First-principles data

a single W adatom on Cu(100) under 3% of biaxial tension; r2SCAN+rVV10 (remark: this method missed its lab check on metal adatoms; functionals disagree on its spin; one such structure, met by chance); adsorption energy from the isolated gas-phase atom, surface-incorporated or rearranged configuration: -4.927 eV
single ruthenium adatom on ruthenium (0001) with lead on a quarter of the top-layer lattice sites; DFT-PBEsol (remark: the same calculation in r2SCAN+rVV10 missed its lab check on metal adatoms; the added element's arrangement is assumed; one such structure, met by chance); adsorption energy from the isolated gas-phase atom, surface-incorporated or rearranged configuration: -8.437 eV